compound & symmetry & case & theory & calculated band gap E$_g$ [eV] \\
\hline
Mo$_3$WS$_4$Se$_4$ & - & sheet & GFN1-xTB (tight binding) & 1.5 \\
CaZn$_2$P$_2$ & P-3m1, #164 & - & WC & 0.8 \\